{"formula": "Sc6IrP2", "sg": "P-62m", "xc": "r2SCAN meta-GGA", "local magnetic moment on Ir [μ_B]": 0.09}
{"formula": "Mn2RuN", "sg": "R3m", "xc": "r2SCAN meta-GGA", "Re εr at 633 nm wavelength": -0.83, "ε2 at 633 nm": 26}
{"formula": "Ga4Al5", "sg": "Cmmm", "xc": "r2SCAN meta-GGA", "remark": "metallic, and in good metals electrons carry most of the heat", "B/G": 3.48, "longitudinal speed of sound [km s⁻¹]": 4.75, "S-wave velocity VS [km s⁻¹]": 2.17, "average elastic wave velocity vm [km s⁻¹]": 2.44, "characteristic Debye temperature Θ [K]": 283, "minimum lattice thermal conductivity κ_min [W/(m·K)]": 0.77}
{"formula": "BaCa2Al9", "sg": "R-3m", "xc": "r2SCAN meta-GGA", "Ba-site Vzz [×10²¹ V/m²]": 2.39, "EFG asymmetry parameter η at the Ba site": 0.00, "magnitude of the Ba quadrupole coupling constant [MHz]": 13.7, "frequency of the uppermost Ba NQR line [MHz]": 6.83, "Ca-site Vzz [×10²¹ V/m²]": 0.38, "EFG asymmetry parameter η at the Ca site": 0.00}
{"formula": "Hf2Ni3Si4", "sg": "Cmce", "xc": "r2SCAN meta-GGA", "CIELAB lightness": 75, "a*": 1, "color parameter b*": 3, "metric chroma C*ab": 3}
{"formula": "C17H13ClN2O", "sg": "P-1", "xc": "r²SCAN+rVV10", "energy above the hull (EAH) [meV/atom]": 274, "cohesive energy per atom [eV atom⁻¹]": 5.18, "ρ [g/cc]": 1.39}
{"formula": "Li8CrS6", "sg": "P6_3cm", "xc": "HSE06 hybrid DFT", "calculated minimum direct energy gap [eV]": 2.32}
{"formula": "half-Heusler MgPtSn", "xc": "r2SCAN meta-GGA", "remark": "metallic, and in good metals electrons carry most of the heat", "electronic contribution to the thermal conductivity at room temperature (Wiedemann–Franz law) [W/(m·K)]": 100, "B/G": 2.83, "longitudinal speed of sound [km s⁻¹]": 4.10, "S-wave velocity VS [km s⁻¹]": 2.01, "average elastic wave velocity vm [km s⁻¹]": 2.26, "characteristic Debye temperature Θ [K]": 245, "minimum lattice thermal conductivity κ_min [W/(m·K)]": 0.60}
{"formula": "Sr3LuCrO6", "sg": "R-3c", "xc": "r²SCAN+U", "V/N [Å3/atom]": 13.9}
{"formula": "MgZrPd6", "sg": "P4/mmm", "xc": "r2SCAN meta-GGA", "absorptive part of the interband relative permittivity at 0.5 eV": 37, "absorptive part of the interband relative permittivity at 0.75 eV": 16, "absorptive part of the interband relative permittivity at 1 eV": 13, "absorptive part of the interband relative permittivity at 1.25 eV": 13, "absorptive part of the interband relative permittivity at 1.5 eV": 15, "absorptive part of the interband relative permittivity at 2 eV": 35}
{"formula": "HfVSe4", "sg": "C2/m", "xc": "r²SCAN+rVV10", "magnitude of the V quadrupole coupling constant [MHz]": 3.39, "frequency of the uppermost V NQR line [MHz]": 0.663}
{"formula": "Sr2Ag4InGa3", "sg": "P-4m2", "xc": "r2SCAN meta-GGA", "remark": "metallic, and in good metals electrons carry most of the heat", "B/G": 2.76, "longitudinal speed of sound [km s⁻¹]": 3.61, "S-wave velocity VS [km s⁻¹]": 1.78, "average elastic wave velocity vm [km s⁻¹]": 2.00, "characteristic Debye temperature Θ [K]": 210, "minimum lattice thermal conductivity κ_min [W/(m·K)]": 0.50}